DFT results

HfO2 in Pca2_1, No. 29, point defect F_O, O site with 3 Hf ligands, mean bond length 2.10 Å, net spin moment 0 μB when the charge is +1 and 1 μB when it is 0 / DD-r2SCAN (remark: one charge is never the lowest (negative U); from an extrapolated curve; such values missed their lab check) / E_rel (q = 0, from the q = +1 geometry) 0.89 eV / Huang–Rhys S of the final charge state 0 after a vertical transition at the geometry of charge state +1 24